First-principles data

barium iron molybdenum oxide (Ba₂FeMoO₆) (I4/mmm, tetragonal) by PBE+U → electronic density of states near the Fermi level (within about 0.4 eV) 0.192 states/eV per atom, spin polarization ratio near the Fermi energy -85.46 %, maximum site-projected spin moment 3.976 μ_B [observed: ordered moment 0.38 μB (tetragonal double perovskite, for Fe, 290 K, at room temperature, not the low-temperature moment, neutron diffraction)]
TiTaSi2 (Pm), at 2.5 GPa by r2SCAN+SOC → electronic density of states near the Fermi level (within about 0.4 eV) 0.482 states/eV per atom
molybdenum chromium boride (MoCrB₄) (P6/mmm, hexagonal) by DFT-PBE → electronic density of states near the Fermi level (within about 0.4 eV) 0.452 states/eV per atom, maximum site-projected spin moment 1.940 μ_B
Zr3W3Al2C4 (P3m1) by DFT (LDA) → electronic density of states near the Fermi level (within about 0.4 eV) 0.423 states/eV per atom
lanthanum titanium aluminum oxide (La₃TiAl₂O₉) (P4/mmm, tetragonal) by LAK → electronic density of states near the Fermi level (within about 0.4 eV) 0.148 states/eV per atom, spin polarization ratio near the Fermi energy 57.09 %
TiPt₄Te₆Se₄ (P3m1, trigonal), +2.4% biaxial strain in the (0001) plane by DFT-PBEsol (remark: doubtful) → electronic density of states near the Fermi level (within about 0.4 eV) 0.394 states/eV per atom
iron zinc telluride (FeZnTe₂) (P4̄m2, tetragonal) by DFT (LDA) (remark: doubtful) → electronic density of states near the Fermi level (within about 0.4 eV) 0.869 states/eV per atom
lithium carbide (LiC₁₂) (P6/mmm, hexagonal), +2.4% uniaxial strain along [1-100] by DFT (LDA) → electronic density of states near the Fermi level (within about 0.4 eV) 0.130 states/eV per atom
barium platinum phosphide (BaPtP) (P2₁3, cubic), -3% uniaxial strain along [111] by DFT-PBEsol → electronic density of states near the Fermi level (within about 0.4 eV) 0.405 states/eV per atom, strain energy 7.054 meV/atom, uniaxial normal stress (compression negative) -3.151 GPa
Ag₂CuSn intermetallic (Pm, monoclinic), +1.6% uniaxial strain along [010], other dimensions held by DFT-PBEsol → electronic density of states near the Fermi level (within about 0.4 eV) 0.265 states/eV per atom
W₃PtS₂Se₆ (P3m1, trigonal), +6.75% shear strain between [1-100] and [0001] by DFT-r2SCAN → electronic density of states near the Fermi level (within about 0.4 eV) 0.215 states/eV per atom
Ti₆Co₃Al₇ intermetallic (Pmm2, orthorhombic) by DFT-PBE → electronic density of states near the Fermi level (within about 0.4 eV) 0.915 states/eV per atom, spin polarization ratio near the Fermi energy 1.47 %, maximum site-projected spin moment 0.337 μ_B
strontium hafnium ruthenium germanide (SrHfRu₂Ge₂) (Pmn2₁, orthorhombic), +1% uniaxial strain along [010] by AM05 → electronic density of states near the Fermi level (within about 0.4 eV) 0.605 states/eV per atom
niobium ruthenium oxide (NbRu₃O₈) (Cmmm, orthorhombic), at 6 GPa by DFT-r2SCAN → electronic density of states near the Fermi level (within about 0.4 eV) 0.479 states/eV per atom
Sc2Ge2Te5 (P-3m1), P-3m1 order with 14% unlike pairs by LDA (VWN) → electronic density of states near the Fermi level (within about 0.4 eV) 0.219 states/eV per atom
chromium molybdenum nitride (Cr₂MoN₃) (P6̄2m, hexagonal), P-62m order with 50% unlike pairs by DFT-r2SCAN → electronic density of states near the Fermi level (within about 0.4 eV) 0.657 states/eV per atom